Crystal & Space group & Case & Theory & Result \\
\hline
CsRbCd2P2 & P-3m1 & neutral Rb vacancy, 24-atom cell & HSE06 & theoretical widest gap near the Fermi level 1.046 eV; theoretical gap between filled and empty levels 0.000 eV \\
Mg8Ag2In & Imm2 & Ga substituting for In, 1 in 4 & r²SCAN+rVV10 & density of states within about 0.4 eV of the Fermi level 0.296 states/eV per atom \\